We ran LDA on LaYPdZn (space group F-43m) and found that its density of states within about 0.2 eV of the Fermi level is 0.715 states/eV per atom and its mean Fermi velocity is 3.768 10⁵ m/s.
We ran AM05 on Mo2MnVPt4 (space group Cmmm) and found that its calculated band gap is 0.00 eV.
When 2H-YCuO2 (space group P63/mmc) (at 5 GPa) is calculated with r²SCAN, the lowest optical phonon at the zone centre (negative if imaginary) is 28.74 cm⁻¹, the mean lattice thermal conductivity at 300 K is 13.11 W/(m K), the lattice thermal conductivity across the c axis at 300 K is 13.63 W/(m K), the lattice thermal conductivity along the c axis at 300 K is 12.08 W/(m K) and the mean lattice thermal conductivity at 300 K with a single isotope of each element is 13.22 W/(m K).
When BaAuZnIn (space group R3m) is calculated with optB88-vdW, the lowest optical phonon at the zone centre (negative if imaginary) is 54.73 cm⁻¹.
We ran PET-OMat-S (machine-learned potential) on CaYIr4 (space group F-43m) and found that its bulk modulus is 178 GPa.
When SnCdHg$_3$S$_5$ (space group R3m) is calculated with r²SCAN, the electron effective mass is 0.13 m_e.
When CaMg (space group Cmmm) is calculated with SCAN+rVV10, the volume is 31.0 Å³/atom.
We ran GGA-PBEsol on Al$_3$PSb$_2$ (space group I$\bar{4}$m2) (-3% equibiaxial strain in (001)) and found that its volume is 25.1 Å³/atom.
When RuCo$_2$Ga (space group Fm$\bar{3}$m) (with the lattice vectors of FeCo$_2$Ga) is calculated with r²SCAN, the magnetic moment is 1.16 μB/atom.
When Ca$_3$AsFBr$_2$ (space group P4/mmm) is calculated with GGA-PBEsol, the elastic Debye temperature is 309.5 K.
We ran GGA-PBEsol on Ba$_2$BiSbO$_6$ (space group C2/m) ([100] axis strained uniaxially by +1%) and found that its lowest optical phonon at the zone centre (negative if imaginary) is 41.33 cm⁻¹, its mean electronic relative permittivity is 5.529 and its long-wavelength refractive index (mean over directions) is 2.351.
As measured, BiAlO3 (perovskite, R3c) at ambient pressure has a density of 8.201 g/cm³ (from unit-cell volume). When BiAlO$_3$ (space group P4mm) (external pressure of 10 GPa) is calculated with HSE, the lattice constant a is 3.684 Å, the lattice constant c is 3.824 Å, the density is 9.086 g/cm³, the mean distance to the nearest neighbour is 1.937 Å, the shortest distance from Al to its first shell of neighbours is 1.815 Å and the longest distance from Al to its first shell of neighbours is 1.852 Å.